zinc-blende SiC, vacancy–oxygen complex (V_C–O_C), 3C polytype, charge +1, spin 1/2, about Cs symmetry, nucleus: C with 4 Si at 1.86 to 1.91 Å, 1.88 Å from the atom with the most spin, mean of 2 alike by DD-PBE0 on HSE06 geometries -> isotropic ¹³C hyperfine coupling a 11.7 MHz, axial ¹³C hyperfine coupling b (A∥ = a + 2b) 2.16 MHz, net spin on the atom (in its Voronoi cell) 0.021 electrons